compound & symmetry & system & theory & remark & magnetic moment [Bohr magnetons per atom] \\
\hline
potassium nickel oxide (K₂NiO₂) & I4/mmm & (110)-oriented surface, d_slab = 8.3 Å & HISS & - & 0.40 \\
vanadium oxide (VO) & P4/nmm & (001)-oriented surface, d_slab = 4.5 Å & r2SCAN meta-GGA & - & 1.40 \\
MnCoO4 & Imma & (110) surface, 4.0 Å film & r2SCAN meta-GGA & doubtful & 0.33 \\
Ta-Nb-Fe compound Ta₃Nb₂Fe & Cmmm & - & HSE06 hybrid DFT & - & 0.17 \\
Zr-Ti-Ga compound Zr₂TiGa₂ & P4/mbm & (101)-oriented surface, d_slab = 8.3 Å & r2SCAN meta-GGA & - & 0.39 \\
Mn-Pt-Zn compound MnPt₆Zn₅ & Cmmm & (010)-oriented surface, d_slab = 18.1 Å & DFT (PBEsol) & not the ground state & 0.36 \\
Nb-Mn-Fe compound Nb₄MnFe₃ & Im3̄m & - & BLYP & - & 0.39 \\
SrCoAsO₆ & P312 & (112̄0)-oriented surface, d_slab = 7.3 Å & PBEsol+U & - & 0.22 \\
palladium telluride (PdTe) & - & slab model of the (112̄0) surface, ~10 Å thick, outermost Pd replaced by Fe & DFT (PBEsol) & - & 0.35 \\
B1 NpSe & - & (001)-oriented surface, d_slab = 11.4 Å & LDA+SOC & - & 1.67 \\
VO2 & Cmcm & (010) surface, 10.4 Å film & DFT (PBEsol) & - & 0.33 \\
Ta2RuFe3 & P63/mmc & (10-10) surface, 4.1 Å film & HSE06 hybrid DFT & - & 1.38 \\